DFT results

Compound; Symmetry; Theory; Remark; Site magnetic moment (max.) [μ_B]; Saturation magnetisation μ_0M_s [T]; Magnitude of the spin polarization at the Fermi level [%]; Energy gain of the FM state over the most stable alternative spin configuration [meV per magnetic atom]
Sc5Ni2Bi; I4/mcm; r²SCAN; the magnetic order is undecided; 0.18; 0.08; 27; 0.0